According to GFN1-xTB (tight binding), 1T-NbSe$_{2}$ has a stiffness matrix element C13 of 62.27 GPa, a stiffness matrix element C33 of 182.4 GPa, a stiffness matrix element C44 of 39.90 GPa and a Poisson's ratio ν$_{H}$ in the Hill approximation of 0.323.
According to DFT-HSE06, Ti$_{2}$InAl (P4/mmm, No. 123) has a stiffness matrix element C13 of 69.71 GPa, a stiffness matrix element C33 of 188.8 GPa, a stiffness matrix element C44 of 96.13 GPa, a Poisson's ratio ν$_{H}$ in the Hill approximation of 0.238, a longitudinal sound speed in the polycrystalline material of 6.113 km/s and a polycrystalline transverse sound velocity of 3.583 km/s.
According to DFT-r2SCAN, SnSe (P-6m2) has a stiffness matrix element C13 of 36.99 GPa, a stiffness matrix element C33 of 129.8 GPa, a stiffness matrix element C44 of 16.50 GPa, a Poisson's ratio ν$_{H}$ in the Hill approximation of 0.388, a longitudinal sound speed in the polycrystalline material of 3.175 km/s and a polycrystalline transverse sound velocity of 1.360 km/s. When SnSe (Pnma) is measured, the transverse speed of sound is 1.25 km/s (ultrasonic pulse echo). When SnSe (α, Pnma) is measured, the Poisson's ratio is 0.22 and the longitudinal speed of sound is 2717 m/s.
According to DFT-HSE06, PtCoGeSi (P4mm, No. 99) (remark: doubtful: a missing or small moment may come from starting with too little spin, or none) has a stiffness matrix element C13 of 168.1 GPa, a stiffness matrix element C33 of 301.1 GPa and a stiffness matrix element C44 of 98.56 GPa.